Calculated properties

Within r2SCAN, MgAl2Se2Te2 [No. 5] (remark: doubtful) is found to have an orientationally averaged effective hole mass (harmonic average) of 0.891 mₑ.
Cs2BaPb2Te4 [C2/m] (+2.4% shear strain between [001] and [010]) was studied in LDA, where its conduction-band effective mass equals 0.26 mₑ.
Within PBEsol, Ag2ZnSnS2Te2 [No. 40] is found to have a mass per unit volume of 5.637 g/cm3, an average distance from each atom to its closest neighbor of 2.477 Å, a cell parameter a of 8.221 Å, a lattice parameter b of 8.583 Å and a lattice constant c of 12.01 Å.
Within r2SCAN, La2Ir3RhGe4 [No. 115] (5 GPa) is found to have an atomic volume of 18.2 A^3/atom.
Within HSE06, Be4FePb [No. 216] is found to have a calculated energy band gap of 0.00 eV.
Ti4VC2N3 [No. 160] was studied in PBEsol, where its 589 nm reflectivity equals 43.05 %, its refractive index at 589 nm equals 2.146, its extinction coefficient k at 589 nm equals 2.275, its refractive index at 193 nm equals 2.069 and its extinction coefficient k at 193 nm equals 2.174.
CV2 [No. 164] (uniaxial [0001] strain of +1.2%) was studied in PBEsol, where its average DOS within approximately ±0.2 eV of the Fermi level equals 0.515 states/eV per atom, its average vF equals 2.123 10⁵ m/s, its strain-induced change in total energy equals 1.977 meV atom⁻¹ and its applied uniaxial stress (σ > 0 for tension) equals 5.051 GPa.
Within PBEsol, MoNi7 [No. 225] is found to have a bulk modulus K of 239 GPa.
Pb5GeO8 [No. 2] (keeping the SnPb5O8 lattice) was studied in rev-vdW-DF2, where its strong optical absorption onset E_onset at 10 μm⁻¹ equals 2.351 eV, its 589 nm reflectivity equals 25.69 %, its refractive index at 589 nm equals 3.055, its extinction coefficient k at 589 nm equals 0.052, its refractive index at 193 nm equals 1.492 and its extinction coefficient k at 193 nm equals 1.393.
BAlN2 [Pca21] (-3% biaxial strain in the (001) plane) was studied in LDA, where its orientationally averaged effective hole mass (harmonic average) equals 0.766 mₑ.
Within DD-r²SCANH, C16H8F6O6S2 [No. 2] is found to have a calculated Eg (direct) of 4.211 eV.
Within MACE-MPA-0 (machine-learned potential), La3NiO [No. 221] is found to have a lowest q = 0 optical phonon frequency ν_opt (minus sign if imaginary) of -61.23 1/cm.
FeCo2Pt5Ni2 [No. 10] was studied in LDA, where its calculated energy band gap equals 0.00 eV.
CaRhN [No. 131] was studied in HSE06, where its average DOS within approximately ±0.2 eV of the Fermi level equals 0.243 states/eV per atom.
Sn2GePb [No. 187] was studied in HSE06, where its calculated energy band gap equals 0.00 eV.
Within r2SCAN, Cd2GeO4 [No. 139] is found to have a 589 nm reflectivity of 16.12 %, a refractive index at 589 nm of 2.340, an extinction coefficient k at 589 nm of 0.061, a refractive index at 193 nm of 2.110 and an extinction coefficient k at 193 nm of 0.503.